Computed values

ωB97X-D3(BJ) predicts that gaseous BrO2 (name: bromine dioxide) has a Br-O distance (center to ligand) of 1.626 Å and a O-Br-O angle of 113 degrees.